DFT results

* ZrInSeS in R3m, (11-20) surface, 3.6 Å film: GGA-PBEsol calculated band gap 0.00 eV
* Sr2Sb2O2Te3 in C2/m: HSE calculated band gap 0.70 eV
* In4Bi3SbO8 in R-3m: HSEsol calculated band gap 0.00 eV
* Na4SnSe4 in P-421c: HSE calculated band gap 2.49 eV; vs experimental value: Na4SnSe4 (tetragonal): band gap 2.17 eV (single crystal)
* AgNiO2, (100) film, about 10 Å thick (on the ordered crystal's own axes), with Se for the outermost O: HSE calculated band gap 0.00 eV
* Cd2OSe in I-42d: HISS calculated band gap 1.34 eV
* VFePt2 in Pmmn: MVS (remark: doubtful) calculated band gap 0.00 eV
* KLi2AsBr6 in R-3, (11-20) slab, 10.0 Å film: HSE calculated band gap 3.42 eV
* Mg3ZnO4 in Cm, (010) slab, 6.6 Å film: HSE calculated band gap 4.11 eV
* YScPd2 in Fm-3m: HSE calculated band gap 0.00 eV
* NaH2I in P21/m: HSE06+D3 calculated band gap 5.44 eV
* SrCu, (11-20) film, about 8 Å thick, with Li for the outermost Cu: HSE calculated band gap 0.00 eV